formula; space group; system; functional; remark; E_surf [J/m^2]; measured
CaIr(2 1 0) slab; Pm-3m, no. 221; -; GGA-PBE; perhaps lowered by a distortion; 0.39; -
CoKO2(0 0 1) slab; P4/nmm, no. 129; -; r2SCAN+rVV10; -; 0.33; -
BrCuKr(1 0 3) slab; P4/nmm, no. 129; -; r2SCAN+D4; -; 0.12; -
thorium diantimonide(0 0 1) slab; P4/nmm, no. 129; -; GGA-PBE; -; 0.55; -
LaNi2Si2(1 1 2) slab; I4/mmm, no. 139; spin polarization neglected; r²SCAN; -; 1.41; -
calcium nickel nitride(0 0 1) slab; P42/mmc, no. 131; another termination, nonmagnetic calculation; r2SCAN+rVV10; -; 1.96; -
AcGaGe(11-20) slab; P63/mmc, no. 194; -; r²SCAN; -; 0.76; -
AuBa(2 1 0) slab; Fm-3m, no. 225; -; GGA-PBE; -; 0.42; -
GaRuY2(1 0 2) slab; P4/mmm, no. 123; -; r2SCAN+rVV10; -; 1.45; -
orthorhombic iron diselenide(0 1 0) slab; -; spin polarization neglected; r2SCAN+rVV10; -; 1.38; -
LiMgHf2Ge2; P-4m2; (001) surface; GGA-PBE; -; 0.99; -
AuCu3-type lanthanum tristannide(1 1 1) slab; -; -; GGA-PBE; -; 0.50; -
Pa3Te(1 1 1) slab; Pm-3m, no. 221; -; GGA-PBE; -; 1.25; -
hexagonal tungsten monocarbide(0001) slab; P-6m2, no. 187; -; r²SCAN; -; 4.65; WC (P-6m2): mean surface energy 2.8 J/m²
tetragonal dimolybdenum boride(0 0 1) slab; I4/mcm, no. 140; -; GGA-PBE; -; 2.89; -
BeAlB; F-43m; (331) surface; r2SCAN+rVV10; -; 2.04; -
ZrNiH; Cmcm; (010) surface, no spin; r2SCAN+rVV10; -; 1.93; -
BaNiSn3; I4mm; (103) surface, no spin; r2SCAN+rVV10; -; 0.89; -
CCdTa2(0001) slab; P63/mmc, no. 194; -; r2SCAN+rVV10; -; 1.87; -
LaH3; Fm-3m; (111) surface; GGA-PBE; -; 0.55; -
Cu2RbSi(0001) slab; P63/mmc, no. 194; -; r2SCAN+rVV10; -; 0.51; -
barium imide(1 0 0) slab; Ibam, no. 72; -; r2SCAN+rVV10; -; 0.32; -
Au3BaGeSc4(0 0 1) slab; P4/nmm, no. 129; -; r²SCAN; -; 0.26; -
CsSe4Ta2(0001) slab; P-6m2, no. 187; -; GGA-PBE; -; 0.19; -
Zn(OH)2; P212121; (001) surface; r2SCAN+rVV10; -; 0.80; -
Al2Ir3Pt2Zr(1 1 4) slab; P4/mmm, no. 123; -; r²SCAN; -; 2.19; -
CeOs3(2 1 0) slab; Pm-3m, no. 221; differently terminated; GGA-PBE; -; 1.06; -
2H-YCuO2; P63/mmc; (10-10) surface; r2SCAN+rVV10; -; 1.02; -
BaBe4Si3(1 0 1) slab; P4/mmm, no. 123; -; r²SCAN; -; 0.55; -
Ba2ThC6; P21/c; (100) surface; r2SCAN+rVV10; -; 0.52; -
CaIrSi3; I4mm; (112) surface; r²SCAN; -; 1.25; -
CuNRa(1 0 0) slab; P42/mmc, no. 131; differently terminated; r2SCAN+rVV10; -; 0.97; -